Computed values

ferroelectric Pca2_1 ZrO₂(001) film sandwiched between W(110) electrodes under short-circuit conditions, 8 cation planes thick, bcc W strained to fit the film, abrupt single-domain model, polarization counted from cubic fluorite, with 1/2 O removed and 1/2 N added for each outermost cation at its top interface, polarized toward the top interface, at the interface that the polarization points toward by r2SCAN+rVV10 (remark: not checked against measurements) => z(outermost O) − z(outermost cations) in the film (z pointing outward) 0.46 Å
short-circuited metal-ferroelectric-metal capacitor with (001)-oriented Pca21 Hf₀.₅Zr₀.₅O₂ and RuAl(110) electrodes, 8 cation planes thick, ordered alloy, CsCl-type RuAl strained to fit the film, abrupt single-domain model, polarization counted from cubic fluorite, with 1/2 O removed and 1/2 F added for each outermost cation at its top interface, polarized away from the top interface, at the interface that the polarization points away from by r2SCAN+rVV10 (remark: not checked against measurements) => z(outermost O) − z(outermost cations) in the film (z pointing outward) 1.36 Å